With DFT (r2SCAN), we obtain for Na5Mn24O48 (P4/m) (element: Na) a mean voltage of taking out all its Na of 2.90 V.